Computed values

DFT-PBEsol run on RhZr₆Sb₂ (P31m, No. 157), point defect Pb_Sb, 1 of 6 replaced finished: substitution energy E_sub = 1.41 eV
DFT-HSE06 run on InAl5N3P3 (P3m1), O substituting for N (site 1 of 3), 1 in 12 (remark: doubtful: it includes the strain energy of another functional's geometry) finished: substitution energy E_sub = -1.56 eV
MACE-MPA-0 (machine-learned potential) run on Co₄Mn₃Si (I4/mmm, No. 139), point defect Ni_Mn (site 1 of 2), 1 of 12 replaced finished: substitution energy E_sub = 0.84 eV
DFT-r2SCAN run on D019 InNi₃, point defect Fe_Ni, 1 of 18 replaced (remark: doubtful) finished: substitution energy E_sub = 0.09 eV
DFT-r2SCAN run on rock-salt KBr, point defect Na_K, 1 of 16 replaced finished: substitution energy E_sub = 0.52 eV
BEEF-vdW run on Bi₂IrSc₄ (C2/c, No. 15), point defect Cu_Ir, 1 of 4 replaced (remark: doubtful: it includes the strain energy of another functional's geometry) finished: substitution energy E_sub = 1.77 eV
DFT-PBEsol run on ordered NbAs₀.₂₅P₀.₇₅ (Pmm2, No. 25), point defect Mo_Nb (site 1 of 6), 1 of 16 replaced finished: substitution energy E_sub = 0.72 eV
optB88-vdW run on face-centered cubic Pd, point defect As_Pd, 1 of 27 replaced finished: substitution energy E_sub = -0.97 eV